| formula | symmetry | functional | result |
|---|---|---|---|
| BiPd2Zr2 | P4/mbm, No. 127 | r²SCAN | field gradient Vzz (Zr) -8.28 ×10²¹ V/m²; field gradient's asymmetry (Zr) 0.82; quadrupole coupling size (Zr) 35.2 MHz; highest NQR line (Zr) 9.60 MHz; field gradient Vzz (Pd) 5.12 ×10²¹ V/m²; field gradient's asymmetry (Pd) 0.62 |
| LaAg3Ga | Cmcm | r²SCAN | field gradient Vzz (La) -3.57 ×10²¹ V/m²; field gradient's asymmetry (La) 0.79; quadrupole coupling size (La) 17.8 MHz; highest NQR line (La) 3.56 MHz; field gradient Vzz (Ga) -1.09 ×10²¹ V/m²; field gradient's asymmetry (Ga) 0.99 |
| Ga17PtCr4 | F-43m, No. 216 | r²SCAN | field gradient Vzz (Cr) -0.83 ×10²¹ V/m²; field gradient's asymmetry (Cr) 0.65; quadrupole coupling size (Cr) 3.00 MHz; highest NQR line (Cr) 1.60 MHz |
| SnScCuSeS2 | Cmcm, No. 63 | r²SCAN | field gradient Vzz (Cu) 2.77 ×10²¹ V/m²; field gradient's asymmetry (Cu) 0.74; quadrupole coupling size (Cu) 14.7 MHz; highest NQR line (Cu) 8.01 MHz; field gradient Vzz (Sc) 1.27 ×10²¹ V/m²; field gradient's asymmetry (Sc) 0.29 |